Computed values

| Crystal | Space group | System | Method | Defect formation energy [eV] |
|---|---|---|---|---|
| Mn-Zn-Ga compound Mn2ZnGa | P4/mmm | neutral antisite Ga on the Mn sublattice (GaMn), 32-atom cell, from the pure elements | MACE-MPA-0 (machine-learned potential) | 0.28 |